DFT-r2SCAN run on Ag6ZrF12 (space group R-3) finished: magnetisation = 0.080 T, spin polarisation at Fermi level = -100 %
DFT-r2SCAN run on Zr3TaMn8 (space group Cm) finished: magnetisation = 0.30 T, spin polarisation at Fermi level = 33 %